Computed values

crystal	symmetry	case	theory	remark	result
C	Fd-3m	interstitial N, charge -1	PBEsol (partly with r2SCAN force constants) + T-matrix	not checked against measurements; from a small supercell, whose images affect the defect strongly	resonant frequency of phonon–defect scattering 9.6 THz
non-polar orthorhombic (Pbcn) HfO2 with Zr on 50% of the cation sites, with the dopants filling adjacent cation planes in turn, normal to the polar phase's c axis	-	stress-free, Hf16Zr16O64 cell	r2SCAN+rVV10	-	Q_Bader(Zr), mean 2.70 e; Q_Bader(Hf), mean 2.74 e; Q_Bader(O), mean -1.36 e
amorphous Al2O3 with 7.2 OH per nm²	-	reaction O-H* + MoCl5 → O-MoCl4* + HCl at a full inhibitor layer of butylphosphonic acid (bound by BuPO3H2 + OH* → PC4H10O3* + H2O; 5.4 per nm²), less one molecule per cell,, 1.11 nm² cell, gas at 10 Pa	transition-state theory on rev-vdW-DF2//r2SCAN+rVV10	not checked against measurements; from a constrained structure, not a true saddle; one patch of a glass that a learned potential made; the reference layer relaxed to a lower form; the slab has a lower form; the true top may be higher; with estimated vibrations	decadic logarithm of the rate coefficient in s⁻¹ for reaction out of the adsorbed state at 400 °C -7.1
CH on S's site in free-standing monolayer 2H-MoS2	-	-	dielectric-dependent range-separated hybrid r2SCAN	a charge is only barely stable	favored charge state with the Fermi energy at the gap centre -1 e; upper limit of the stable charge-state range 1 e; most negative stable charge state -1 e
zinc blende Si₀.₅Ge₀.₅	-	silicon self-interstitial, an ordered alloy, charge -1, spin 1/2, about C1 symmetry	DD-PBE0 on HSE06 geometries	the state is in doubt; probably depends on the cell's size	total net spin on germanium atoms 0.47 electrons; total net spin on silicon atoms 0.52 electrons
amorphous TiO2 with 4.1 OH per nm²	-	reaction MoCl5 → MoCl4* + Cl* at a full inhibitor layer of 3-hexyne (bound by hexyne + H* → C6H11*; 2.7 per nm²), less one molecule per cell,, 1.46 nm² cell	rev-vdW-DF2//r2SCAN+rVV10	not checked against measurements; an unconfirmed saddle; one patch of a glass that a learned potential made	ΔE‡ relative to the separated reactants -0.84 eV; transition-state energy relative to the adsorbed state 0.32 eV; inhibitor-induced shift in transition-state energy (inhibited minus uninhibited surface, each at its best site) 0.27 eV
an O vacancy in amorphous Ga-Zn oxide (Ga:Zn = 1:5)	-	Fermi level at the conduction band minimum, against ½O2	DD-PBE0	a learned potential made the glass; not checked against measurements	σ over samples of min E_f + Em (long-range), charge +2 0.36 eV
bare RuAl(110)	-	F atom (bonded to Al and Ru of the surface) of reacted HF (split into F (on Al and Ru) and H (on Ru)), coverage 1.00 per nm²	r2SCAN ΔSCF on r2SCAN+rVV10 geometries	not checked against measurements; other products may be lower	chemical shift of the fluorine 1s binding energy relative to fluorine bonded to hydrogen in HF vapour, corrected by adding the work function of the adsorbate-free surface -5.31 eV; F 1s binding-energy shift excluding final-state relaxation, relative to F bound to H in gaseous HF and aligned to the vacuum level by adding the adsorbate-free work function 0.01 eV; final-state relaxation contribution to the F 1s chemical shift from fluorine bonded to hydrogen in the free HF molecule, vacuum-referenced by adding the adsorbate-free surface's work function -5.32 eV